Simulation summary

At the r2SCAN+rVV10 level, Pt1 S1 Te2 Y4 in P2/m, no. 10 shows a colour CIELAB (L*) of 57, a colour CIELAB (a*) of 1, a colour CIELAB (b*) of -4 and a colour CIELAB (C*) of 4.